Calculated properties

At the r2SCAN+rVV10 with HSE06 band edges level, the tetragonal TiH₂(101)/orthorhombic Bi₂TeO₆(110) interface (remark: this method failed a lab check: a barrier's change between two metals on one substrate) shows an electron barrier of -0.0214 eV and a hole barrier of 2.99 eV.
According to r2SCAN+rVV10 with HSE06 band edges, the cubic ZrN(100)/wurtz-stannite AgCd₂GaS₄(100) interface (remark: this method failed a lab check: a barrier's change between two metals on one substrate) has an electron barrier of 0.104 eV and a hole barrier of 2.12 eV.
At the r2SCAN+rVV10 with HSE06 band edges level, the cubic FeRh(100)/cubic MgRh₂O₄(100) interface (remark: this method failed a lab check: a barrier's change between two metals on one substrate) shows an electron barrier of 1.92 eV and a hole barrier of 1.20 eV.
At the r2SCAN+rVV10 with HSE06 band edges level, Fd-3m TiW(110) [bcc (110)] on F-43m BN(110) (remark: this method failed a lab check: a barrier's change between two metals on one substrate) shows an electron barrier of 3.14 eV and a hole barrier of 2.65 eV.
According to r2SCAN+rVV10 with HSE06 band edges, P63/mmc Ti(0001) on R-3c Ga2O3(0001) (remark: this method failed a lab check: a barrier's change between two metals on one substrate) has an electron barrier of 0.463 eV and a hole barrier of 4.17 eV.
At the r2SCAN+rVV10 with HSE06 band edges level, C2/m CuAl(11-2) on P63/mmc MoS2(0001) (remark: this method failed a lab check: a barrier's change between two metals on one substrate) shows an electron barrier of 0.441 eV and a hole barrier of 1.01 eV.
According to r2SCAN+rVV10 with HSE06 band edges, the α-Al(100)/cubic Cu₃NbSe₄(100) interface (remark: this method failed a lab check: a barrier's change between two metals on one substrate) has an electron barrier of 0.570 eV and a hole barrier of 1.58 eV.
According to r2SCAN+rVV10 with HSE06 band edges, the L12 HfIr₃(111)/rhombohedral MgTiO₃(011̄2) interface (remark: this method failed a lab check: a barrier's change between two metals on one substrate) has an electron barrier of 1.68 eV and a hole barrier of 3.59 eV.
According to r2SCAN+rVV10 with HSE06 band edges, the hexagonal AlB₂(0001)/tetragonal Zr₃GeO₈(001) interface (remark: this method failed a lab check: a barrier's change between two metals on one substrate) has an electron barrier of 1.23 eV and a hole barrier of 4.49 eV.
At the r2SCAN with HSE06 band edges level, CdSe(101̄0) covered by ZrGe₂ (remark: this method failed a lab check: a barrier's change between two contacts on one III–V crystal; this method failed a lab check: a barrier's change between two nitrides or other such compounds on Si or Ge) shows an electron barrier of 0.189 eV and a hole barrier of 1.23 eV.
According to r2SCAN+rVV10 with HSE06 band edges, the tetragonal NbAs(001)/cubic Ag₂O(100) interface (remark: this method failed a lab check: a barrier's change between two metals on one substrate) has an electron barrier of -0.0482 eV and a hole barrier of 1.08 eV.
At the r2SCAN with HSE06 band edges level, InP(100) covered by WSi₂ (remark: this method failed a lab check: a barrier's change between two contacts on one III–V crystal; this method failed a lab check: a barrier's change between two nitrides or other such compounds on Si or Ge) shows an electron barrier of 0.379 eV and a hole barrier of 0.958 eV.
According to r2SCAN+rVV10 with HSE06 band edges, WSe₂ monolayer in contact with W(110) (remark: this method failed a lab check: a barrier's change between two contacts, against spectra) has an electron barrier of 0.742 eV and a hole barrier of 1.01 eV.
According to r2SCAN+rVV10 with HSE06 band edges, Ru(0001) on PbO(001) has an electron barrier of 0.680 eV.
According to r2SCAN+rVV10 with HSE06 band edges, Fm-3m Ca(111) on P-3m1 BaMg2As2(0001) (remark: this method failed a lab check: a barrier's change between two metals on one substrate) has an electron barrier of 0.207 eV and a hole barrier of 1.37 eV.
At the r2SCAN+rVV10 with HSE06 band edges level, Pm-3m LuMg(111) on P21/c La2Si2O7(001), fit 2 (remark: this method failed a lab check: a barrier's change between two metals on one substrate) shows an electron barrier of 1.48 eV and a hole barrier of 5.47 eV.